Simulation summary

1. Ta2Si (I4/mcm), free-standing 1.76 nm thick (101) film, 27 atomic layers, both faces Ta-terminated and cut 0.34 Å above the next Si layer: RPBE on rescaled r2SCAN geometries (remark: not checked against measurements) excess energy over the bulk crystal (0 K) 0.279 eV/atom, excess energy per nominal surface area (0 K) 2.41 J/m²